Compound	Space group	System	Functional	Result
ZnMg2Ba3	P4/mmm	-	optB86b-vdW	electronic density of states near the Fermi level (within about 0.2 eV) 0.871 states/eV per atom
Co2TaTiSi2	Amm2	-1.2% (010) biaxial strain	DFT (PBEsol)	electronic density of states near the Fermi level (within about 0.2 eV) 0.757 states/eV per atom; ΔE vs. the undeformed cell 1.204 meV/atom; direction-averaged in-plane stress σip (positive for tension) -1.363 GPa
InSnSb2	Cmmm	-	DFT (r2SCAN)	electronic density of states near the Fermi level (within about 0.2 eV) 0.578 states/eV per atom; Fermi velocity averaged over the Fermi surface 8.412 10⁵ m/s
L12 Pt3Sn	Pm-3m	-0.5% biaxial strain in the (111) plane	rMS-RPBEl	electronic density of states near the Fermi level (within about 0.2 eV) 0.309 states/eV per atom; Fermi velocity averaged over the Fermi surface 3.231 10⁵ m/s; ΔE vs. the undeformed cell 0.949 meV/atom; direction-averaged in-plane stress σip (positive for tension) -1.773 GPa
Sc2Se	P63mc	cell parameters taken from Sc2S	hybrid DFT (HSE06)	electronic density of states near the Fermi level (within about 0.2 eV) 0.698 states/eV per atom
Ru4NiAl5	P4/mmm	-	r²SCAN-L	electronic density of states near the Fermi level (within about 0.2 eV) 0.651 states/eV per atom
AlAg6	C2/m	-	SG4	electronic density of states near the Fermi level (within about 0.2 eV) 0.283 states/eV per atom
CoLaC2	Amm2	-	vdW-DF2	electronic density of states near the Fermi level (within about 0.2 eV) 0.388 states/eV per atom; Fermi velocity averaged over the Fermi surface 1.987 10⁵ m/s; Drude plasma energy ħω_p averaged over directions 1.764 eV; (ρλ)_avg over directions 35.29 10⁻¹⁶ Ω m²
NiPtIrSi3	R3m	-	SG4	electronic density of states near the Fermi level (within about 0.2 eV) 0.526 states/eV per atom
Ni2LiSi	Fm-3m	-	r²SCAN-L	electronic density of states near the Fermi level (within about 0.2 eV) 0.597 states/eV per atom; Fermi velocity averaged over the Fermi surface 4.942 10⁵ m/s
PtMo2W	Ama2	-	DFT (r2SCAN)	electronic density of states near the Fermi level (within about 0.2 eV) 0.898 states/eV per atom
mercury(II) telluride	P63/mmc	-	DFT (PBEsol)	electronic density of states near the Fermi level (within about 0.2 eV) 0.425 states/eV per atom; Fermi velocity averaged over the Fermi surface 7.066 10⁵ m/s
GaCa3O	Pm-3m	-	hybrid DFT (HSE06)	electronic density of states near the Fermi level (within about 0.2 eV) 0.526 states/eV per atom
MgMn4Sn	F-43m	-	HISS+SOC	electronic density of states near the Fermi level (within about 0.2 eV) 0.518 states/eV per atom
Rh6TaHf	P4/mmm	-	rev-vdW-DF2	electronic density of states near the Fermi level (within about 0.2 eV) 0.633 states/eV per atom
InZn6Y2	P-3m1	-	BEEF-vdW	electronic density of states near the Fermi level (within about 0.2 eV) 0.603 states/eV per atom
Fe2MnGe3	Cmmm	-	DFT (r2SCAN)	electronic density of states near the Fermi level (within about 0.2 eV) 0.529 states/eV per atom; spin polarisation near the Fermi level 27.64 %; highest spin moment of any atom 2.740 μ_B
Cu2Nb	P6/mmm	-	WC	electronic density of states near the Fermi level (within about 0.2 eV) 0.312 states/eV per atom; Fermi velocity averaged over the Fermi surface 5.175 10⁵ m/s
Al2ZnW	I-4m2	-	WC+SOC	electronic density of states near the Fermi level (within about 0.2 eV) 0.135 states/eV per atom
Pt2Ti	Cmcm	-	AM05	electronic density of states near the Fermi level (within about 0.2 eV) 0.856 states/eV per atom
BeLiP	P-6m2	-	mTASK	electronic density of states near the Fermi level (within about 0.2 eV) 0.143 states/eV per atom
SrPtPb3	I4mm	at 5 GPa	DFT (LDA)	electronic density of states near the Fermi level (within about 0.2 eV) 0.304 states/eV per atom
Zr2NbPd	P4/mmm	-	hybrid DFT (HSE06)	electronic density of states near the Fermi level (within about 0.2 eV) 0.650 states/eV per atom; Fermi velocity averaged over the Fermi surface 4.727 10⁵ m/s
InPt2Ti	P4/mmm	cell parameters taken from ScPt2In	LDA+SOC	electronic density of states near the Fermi level (within about 0.2 eV) 0.729 states/eV per atom; Fermi velocity averaged over the Fermi surface 3.166 10⁵ m/s